Simulation summary

Calculations on VZn2CdGa3 [C2/m] with PET-MAD-S 1.6 (machine-learned potential) (remark: doubtful: the cell and its end members may not have kept one structure) yield an energy of mixing from VZn3Ga3 and VCd3Ga3 in the R-3m structure of 18.52 meV/atom.